Simulation summary

| compound | space group | case | method | remark | result | experiment |
|---|---|---|---|---|---|---|
| ZrSi<sub>5</sub>C<sub>5</sub>Sn | No. 143 | - | GGA-PBE | - | average volume per atom 12.8 Å³ per atom | - |
| rocksalt CsBr | No. 225 | - | GW (G0W0 from PBE) | - | theoretical E<sub>g</sub> 6.80 eV | CsBr (Pm-3m): band gap = 7.3 eV |
| Fe<sub>3</sub>Co<sub>3</sub>Ni<sub>4</sub> | No. 99 | under uniaxial strain of -1% in the [001] direction | MEAM (force field) | - | average volume per atom 11.3 Å³ per atom | - |
| Cd2HgZn3Te6 | P3m1 | P3m1 order with 10% unlike pairs | GGA-PBE | doubtful: it includes the strain energy of another functional's geometry | relative energy vs. the P3m1 ordering with 20% heteroatomic pairs -0.548 meV atom⁻¹ | - |